| Compound | Space group | Case | Functional | Result |
|---|---|---|---|---|
| Bi2GaHf4Zr2 | No. 38 | - | PET-OMAD-S (machine-learned potential) | ΔE_f -0.40 eV atom⁻¹ |
| AgO8P3 (110) | No. 12 | 12.3 Å thick layer | LDA | VBM depth below vacuum 6.55 eV |